DFT results

At the DFT (LDA) level, the (010) face of Ca1 Ga2 Pb2 Zr1 in Amm2 (8.7 Å thick layer) (remark: doubtful: it includes the strain energy of another functional's geometry) shows a specific surface energy of 0.86 J m-2.

According to SevenNet-0 (machine-learned potential), Br1 Cl1 K2 O6 in R3m has a C44 of 4.01 GPa, a highest Γ-point phonon frequency of the simulation cell of 860.9 cm-1, an alloy formation enthalpy from the R3m parent compounds KO3Br and KO3Cl of 4.984 meV atom⁻¹, a Poisson's ratio (Voigt–Reuss–Hill average) of 0.348, a longitudinal sound speed in the polycrystalline material of 2.688 km s⁻¹ and a transverse elastic wave velocity in the polycrystal of 1.297 km s⁻¹.

At the r2SCAN+rVV10 level, Co1 Hf1 Ni1 Si2 in P4/nmm shows a density of states within about 0.2 eV of the Fermi energy of 0.477 states/eV per atom.

According to revPBE, the (100) face of Ge1 Pt2 Si1 in Pmma (9.9 Å thick layer) has an E_vac − EF of 4.63 eV.